First-principles data

r²SCAN gives AuTi7(CO3)16 (space group P-1) a mass density of 3.03 g/cm³, an energy relative to competing phases of 69 meV/atom and a cohesive energy of 5.91 eV atom⁻¹.

r²SCAN+rVV10 gives Sc2RuRh (space group Fm-3m) a calculated band gap of 0.0 eV.

r²SCAN gives Mn$_4$FeGa (space group C2/m) an energy cost of the most favourable interchange of two atoms of different species of 0.13 eV.

r²SCAN predicts that Zr6AuBi2 (space group P-62m) has a magnetization M of 0.0 μB per atom.

r²SCAN gives the (105) surface plane of Pd$_2$Cu$_3$ (space group P4/mmm) a γ$_{surf}$ of 1.6 J m-2.

G₀W₀@r²SCAN predicts that MgTiN$_2$ (space group R$\bar{3}$m) has a calculated smallest vertical QP gap minus fundamental QP gap (G₀W₀ without e–h interaction) of 1.19 eV.

r²SCAN+rVV10 predicts that a neutral Te-site vacancy in In$_2$SnTe (space group R3m) (Te-rich limit) has a formation enthalpy of 2.0 eV.

r²SCAN+rVV10 predicts that NaCuTe$_2$ (space group P4/nmm) has a ΔE$_f$ of -0.4 eV atom⁻¹.

r²SCAN+rVV10 gives big-cube Zr$_4$Cu$_2$O a ΔE$_f$ of -1.0 eV atom⁻¹.

BEEF-vdW gives Ti$_6$Ni$_7$Ga$_{16}$ (space group Fm$\bar{3}$m) a magnetization M of 0.0 μB per atom.

r²SCAN gives HfNi6Si4 (space group P-6m2) a mass density of 8.12 g/cm³, an energy relative to competing phases of -3 meV/atom, a cohesive energy of 5.46 eV atom⁻¹ and a N(E$_F$) of 0.67 per eV per atom.

r²SCAN predicts that Li3TaO4 (space group P2/c) has a mass density of 5.93 g/cm³, an energy relative to competing phases of -25 meV/atom and a cohesive energy of 5.72 eV atom⁻¹.

r²SCAN predicts that Y6Co2Ga (space group Immm) (remark: the magnetic order is undecided) has a maximum local magnetic moment of 1.16 μB, a μ_0M_s of 0.00 T, an absolute value of the spin polarization at E$_F$ of 0.00 % and a FM stabilisation energy against the most favourable competing order of -2 meV per magnetic atom.

r²SCAN predicts that the (130) surface plane of Ca$_2$Pd$_2$Sb (space group Fdd2) has a work function Φ of 3.4 eV.

r²SCAN predicts that OsPdAl$_2$ (space group P4/mmm) has a modulus of rigidity of 108 GPa and an elastic modulus (E) of 276 GPa.

r²SCAN gives Ti4GeN2 (space group P63/mmc) a mass density of 5.52 g/cm³, a cohesive energy of 5.97 eV atom⁻¹ and a N(E$_F$) of 0.52 per eV per atom.

r²SCAN gives kesterite Cu$_2$CdSnS$_4$ a ΔE$_f$ of -0.5 eV atom⁻¹.

r²SCAN predicts that the (140) surface of UFeAl (space group Amm2) has a work function Φ of 3.7 eV.

HSEsol gives CaZn$_{15}$Be$_{16}$Te$_{32}$ (space group I$\bar{4}$m2) a cell volume per atom of 25 Å^3/atom.

r²SCAN+rVV10 gives Sb(N$_3$)$_3$ (space group R$\bar{3}$) a hole polaron level above the VBM of 1.81 eV and a hole self-trapping energy of 0.488 eV.

HSE gives Cu3Hg2In3Te8 (space group P-4) a calculated minimum vertical gap between the valence and conduction bands of 0.73 eV and a calculated E$_g$^SOC of 0.47 eV.

r²SCAN gives Mg$_2$CdZnO$_4$ (space group Pmn2$_1$) a mass density of 4.71 g/cm³, an energy relative to competing phases of 78 meV/atom and a cohesive energy of 4.29 eV atom⁻¹.

r²SCAN predicts that Y$_2$CuSe (space group Cmcm) has a modulus of rigidity of 36 GPa and an elastic modulus (E) of 93 GPa.

r²SCAN gives Li$_2$Ni$_3$AlO$_6$ (space group C2) an E$_f$(V_O) at the surface of 2.73 eV.